With HSE12, we obtain for AgTlGeF6 [P312] a calculated maximum bandgap in the neighbourhood of the Fermi energy of 5.747 eV and a calculated HOMO-LUMO gap of 5.747 eV. With DFT (PBEsol), we obtain for a (11-20) slab of rhombohedral LaYO2 [R-3m, #166] (13.4 Å film) a workfunction of 2.37 eV. With r2SCAN meta-GGA, we obtain for monoclinic In3Ga4PAs6 [Cm, #8] a calculated maximum bandgap in the neighbourhood of the Fermi energy of 0.543 eV and a calculated HOMO-LUMO gap of 0.543 eV. Calculations on a (110)-oriented slab of SrCa2Al (about 8 Å thick (on the ordered crystal's own axes), with La for the outermost Ca) with DFT (PBEsol) yield a workfunction of 3.00 eV. With PET-OMAD-S (machine-learned potential), we obtain for trigonal Sc2CuGa3 [P3m1, #156] a bulk modulus of 88 GPa. With HSE06 hybrid DFT, we obtain for the point defect Zn_Cd in rhombohedral MgCdHg2Te4 [R3m, #160] (1 in 4) a calculated maximum bandgap in the neighbourhood of the Fermi energy of 0.736 eV and a calculated HOMO-LUMO gap of 0.736 eV. With HSE12+SOC, we obtain for a (010) slab of laurionite-type SrHOI (10.5 Å film) a CBM depth below vacuum of 1.44 eV. With r2SCAN meta-GGA, we obtain for monoclinic Ti2Pd5 [C2/c, #15] an atomic volume of 15.1 A^3/atom. Calculations on a free-standing 2D crystal of monoclinic NbSn2S6 [C2/m, #12] (2 layers) with DFT-LDA yield a workfunction of 5.98 eV. With PET-MAD-S 1.6 (machine-learned potential), we obtain for monoclinic Nb2MoWSe8 [Pm, #6] (remark: doubtful: it includes the strain energy of another functional's geometry) a formation energy referenced to the R3m phases of NbMoSe4 and NbWSe4 of -0.618 meV per atom. With r2SCAN meta-GGA, we obtain for the point defect Hf_Lu in cubic NaLuRuH6 [F-43m, #216] (1 in 4) an a of 6.824 Å, an avg. dopant–NN distance (12 neighbors) of 2.316 Å and a relative change in volume per atom of -2.675 %. With vdW-DF-cx, we obtain for the (11-20) surface of MgCN2 [P63/mmc] (8.1 Å film) a CBM depth below vacuum of 2.26 eV. With HSE06 hybrid DFT, we obtain for the point defect Au_Hg (site 3 of 3) in monoclinic Hg3Zn3SeTe5 [Pm, #6] (1 in 6) a calculated maximum bandgap in the neighbourhood of the Fermi energy of 0.329 eV and a calculated HOMO-LUMO gap of 0.000 eV. With revTPSS, we obtain for the point defect Cd_Mg (6-fold site) in majindeite (Mg2Mo3O8) (1 in 4) (remark: doubtful: it includes the strain energy of another functional's geometry) a substitutional energy of 3.59 eV. With HSE06 hybrid DFT, we obtain for the point defect Zn_Cu (6-fold site) in rhombohedral BaCu4P2 [R-3m, #166] (1 in 16) a density of states within about 0.4 eV of the Fermi energy of 0.150 states/eV per atom. With r2SCAN meta-GGA, we obtain for Fe substituting for Co (site 1 of 2) in Co3NiSi8 [P4/mmm] (1 in 12) a substitutional energy of 0.91 eV. Calculations on rhombohedral Al2B3P4As [R3m, #160] with DFT (PBEsol) yield a modulus of rigidity (Hill average) of 73.96 GPa, a VRH Young's modulus of 182.7 GPa, an elastic stiffness coefficient c11 of 220.7 GPa, an elastic stiffness coefficient c12 of 49.64 GPa and an elastic stiffness coefficient c13 of 52.17 GPa. Calculations on ZrSnO4 [C2/c] with SevenNet-0+D3(BJ) (machine-learned potential) yield a formation energy per atom of -2.57 eV/atom. With HSE06 hybrid DFT, we obtain for the neutral point defect V_Pt (next to 4 Si, 3 Ti and 1 Zr) in rhombohedral ZrTiPt2Si2 [R3m, #160] (24-atom cell, from the pure elements) (remark: doubtful: it includes the strain energy of another functional's geometry) a formation energy of 4.22 eV. Calculations on the (001) surface of Pd2Au2Al [I4/mmm] (9.0 Å film) with HSE06 hybrid DFT yield a density of states within about 0.2 eV of the Fermi energy of 0.239 states/eV per atom. With HSE06 hybrid DFT, we obtain for Sr2Cu2SiGe3 [Pm] a calculated VBM–CBM gap of 0.00 eV. Calculations on a (100) slab of tetragonal La3Si2C2 [I4/mmm, #139] (7.6 Å film) with HSE06 hybrid DFT yield a calculated VBM–CBM gap of 0.00 eV. With r2SCAN meta-GGA, we obtain for hP12-tungsten diboride [P6_3/mmc, #194] a density of states within about 0.4 eV of the Fermi energy of 0.249 states/eV per atom. With PET-MAD-S 1.6 (machine-learned potential), we obtain for Sn3CSi12 [Fmm2] an atomic volume of 20.8 A^3/atom. With HSE06 hybrid DFT, we obtain for LiAgAlGaS4 [I-4] a formation energy per atom of -1.04 eV/atom. With HSE06 hybrid DFT, we obtain for the neutral point defect V_I (6-fold site) in tetragonal CsLiI2 [P4/nmm, #129] (64-atom cell) a calculated maximum bandgap in the neighbourhood of the Fermi energy of 3.150 eV, a calculated HOMO-LUMO gap of 0.834 eV, a total spin magnetic moment of the cell of 1 μ_B and a largest local spin magnetic moment μ_spin of 0.021 μ_B. With DFT (PBEsol), we obtain for triclinic Co4Sb4Te3S [P1, #1] (remark: doubtful: the average over energy may be far from the value at the Fermi level itself, and can even change the other way) a density of states within about 0.4 eV of the Fermi energy of 0.364 states/eV per atom. Calculations on CaZnPH [P63mc] with DFT (PBEsol) yield a CBM effective mass of 0.39 m_e. With PET-OMat-S (machine-learned potential), we obtain for In substituting for Si (4-fold site) in Co3Si7 [Im-3m] (1 in 28) a substitutional energy of 0.75 eV. Calculations on a (100) slab of orthorhombic thallium nickelate (TlNiO3) [Pnma, #62] (10.6 Å film) with r2SCAN meta-GGA yield an E_surf of 1.17 J m⁻². Calculations on monoclinic TiCu9 [C2/m, #12] with DFT (PBEsol) yield a density of states within about 0.4 eV of the Fermi energy of 0.425 states/eV per atom. Calculations on the neutral point defect Sc_Pt (site 2 of 3) in tetragonal La2ScPt4Ga3 [P-4m2, #115] (30-atom cell, from the pure elements) with HSE06 hybrid DFT (remark: doubtful: it includes the strain energy of another functional's geometry) yield a formation energy of 0.96 eV.